| crystal | case | method | remark | Zn 1s XPS binding energy shift (initial-state approximation) referenced to the mean of all Zn sites in the defect-free film [eV] | initial-state zinc 1s core-electron binding energy minus that of the same atom without the defect [eV] |
|---|---|---|---|---|---|
| amorphous multicomponent oxide with In, Ga and Zn cations in a mole ratio of 4:1:1 | Zn atom (bonded to 5 O; to 6 O without the defect; 2.43 Å from the defect) at an O vacancy (charge +2; the missing O was bonded to 2 In and 2 Zn; nearest metals In at 2.0 Å, Zn at 2.4 Å, In at 2.7 Å, Zn at 2.8 Å and In at 3.4 Å) | r²SCAN | not checked against measurements; a learned potential made the glass; includes a lasting rearrangement of the glass; without the cell's charged background, about 0.2 eV higher per unit of positive charge; with the core hole its sign may differ | -0.01 | 0.28 |
| amorphous multicomponent oxide with In, Ga and Zn cations in a mole ratio of 2:1:2 | Zn atom (bonded to 4 O; 3.55 Å from the defect) at an O vacancy (charge +2; the missing O was bonded to 2 In and 2 Zn; nearest metals Zn at 1.8 Å, In at 2.3 Å, Zn at 2.9 Å, In at 2.9 Å and Zn at 3.2 Å) | r²SCAN | not checked against measurements; a learned potential made the glass; without the cell's charged background, about 0.2 eV higher per unit of positive charge; with the core hole its sign may differ | -0.22 | -0.09 |
| amorphous In-Zn oxide (In:Zn = 1:2) | Zn atom (bonded to 5 O; 3.71 Å from the defect) at an O vacancy holding two H (charge +2; as one H on metal and a hydroxyl; the missing O was bonded to 2 In and 2 Zn; nearest metals Zn at 1.9 Å, In at 2.0 Å, In at 2.3 Å, Zn at 3.0 Å and Zn at 3.5 Å) | r²SCAN | not checked against measurements; a learned potential made the glass; without the cell's charged background, about 0.2 eV higher per unit of positive charge; with the core hole its sign may differ | 0.02 | 0.13 |
| amorphous InGaZnO4 of low density (5.53 g/cm³) | Zn atom (bonded to 4 O and 1 H; to 4 O without the defect; 1.83 Å from the defect) at an O vacancy holding two H (charge 0; as two H on metals; the missing O was bonded to 4 In; nearest metals In at 2.1 Å, In at 2.3 Å, In at 2.3 Å, In at 2.5 Å and Zn at 3.5 Å) | r²SCAN | not checked against measurements; a learned potential made the glass; the structure isn't a minimum in HSE06; with the core hole its sign may differ | 0.73 | 0.13 |
| amorphous In-Ga-Zn oxide (In:Ga:Zn = 5:1:6) | Zn atom (neighbours O at 1.89, 1.91, 1.96 and 2.13 Å; nearest metal Zn at 2.74 Å; 2.26 Å from the defect) at interstitial H (charge +1; as a hydroxyl; nearest metals Zn at 2.2 Å, Zn at 2.3 Å, Zn at 2.4 Å, In at 2.8 Å and In at 2.9 Å) | r²SCAN | not checked against measurements; a learned potential made the glass; without the cell's charged background, about 0.2 eV higher per unit of positive charge; with the core hole its sign may differ | 0.22 | 0.56 |
| amorphous multicomponent oxide with In, Ga and Zn cations in a mole ratio of 5:1:3 | Zn atom (bonded to 5 O; to 4 O without the defect; 3.96 Å from the defect) at interstitial H (charge -1; as H on metal; nearest metals In at 2.0 Å, In at 2.1 Å, In at 2.3 Å, Zn at 2.8 Å and Ga at 3.4 Å) | r²SCAN | not checked against measurements; a learned potential made the glass; usually not the lowest form at this charge; without the cell's charged background, about 0.2 eV higher per unit of positive charge; with the core hole its sign may differ | -0.13 | -0.15 |
| amorphous In-Zn mixed oxide with a molar In-to-Zn ratio of 1:1 | Zn atom (bonded to 4 O; to 5 O without the defect; 2.03 Å from the defect) at interstitial H (charge -1; as a hydroxyl; nearest metals Zn at 2.0 Å, In at 2.4 Å, In at 2.7 Å, In at 2.7 Å and In at 3.0 Å) | r²SCAN | not checked against measurements; a learned potential made the glass; metals trap two of the electrons, and in HSE06 such forms are almost never as stable as charge +1; without the cell's charged background, about 0.2 eV higher per unit of positive charge; with the core hole its sign may differ | 0.20 | 0.12 |
| amorphous Ga-Zn mixed oxide with a molar Ga-to-Zn ratio of 1:2 | Zn atom (bonded to 4 O; 3.96 Å from the defect) at an O vacancy holding one H (charge -1; as H on metal; the missing O was bonded to 2 Ga and 1 Zn; nearest metals Ga at 1.6 Å, Ga at 1.7 Å, Zn at 2.1 Å, Zn at 2.6 Å and Zn at 3.5 Å) | r²SCAN | not checked against measurements; a learned potential made the glass; metals trap two of the electrons, and in HSE06 such forms are almost never as stable as charge +1; without the cell's charged background, about 0.2 eV higher per unit of positive charge; with the core hole its sign may differ | 0.02 | -0.20 |
| amorphous multicomponent oxide with In, Ga and Zn cations in a mole ratio of 1:1:4 | Zn atom (bonded to 4 O; 3.86 Å from the defect) at interstitial H (charge -1; as H on metal; nearest metals Zn at 1.7 Å, Zn at 1.7 Å, In at 2.8 Å, Ga at 3.0 Å and Zn at 3.4 Å) | r²SCAN | not checked against measurements; a learned potential made the glass; usually not the lowest form at this charge; without the cell's charged background, about 0.2 eV higher per unit of positive charge; with the core hole its sign may differ | -0.20 | -0.02 |
| amorphous multicomponent oxide with In, Ga and Zn cations in a mole ratio of 1:3:6 | Zn atom (neighbours O at 1.85, 1.90 and 1.91 Å; nearest metal Zn at 2.97 Å; 2.32 Å from the defect) at an O vacancy (charge +2; the missing O was bonded to 1 In, 2 Ga and 1 Zn; nearest metals Zn at 2.3 Å, In at 2.6 Å, Ga at 2.8 Å, Ga at 2.9 Å and Ga at 3.1 Å) | r²SCAN | not checked against measurements; a learned potential made the glass; without the cell's charged background, about 0.2 eV higher per unit of positive charge; with the core hole its sign may differ | 0.94 | 0.82 |
| amorphous In-Ga-Zn oxide (In:Ga:Zn = 10:1:1) | Zn atom (bonded to 4 O; 3.41 Å from the defect) at an O vacancy holding one H (charge +1; as H on metal; the missing O was bonded to 4 In; nearest metals In at 2.2 Å, In at 2.2 Å, In at 2.5 Å, In at 3.1 Å and Zn at 3.4 Å) | r²SCAN | not checked against measurements; a learned potential made the glass; without the cell's charged background, about 0.2 eV higher per unit of positive charge; with the core hole its sign may differ | 0.34 | 0.06 |
| amorphous Ga-Zn mixed oxide with a molar Ga-to-Zn ratio of 1:1 | Zn atom (bonded to 4 O; 3.57 Å from the defect) at an O vacancy holding one H (charge +1; as H on metal; the missing O was bonded to 2 Ga and 2 Zn; nearest metals Zn at 1.6 Å, Zn at 1.9 Å, Ga at 3.1 Å, Zn at 3.1 Å and Ga at 3.2 Å) | r²SCAN | not checked against measurements; a learned potential made the glass; includes a lasting rearrangement of the glass; without the cell's charged background, about 0.2 eV higher per unit of positive charge; with the core hole its sign may differ | -0.74 | -0.01 |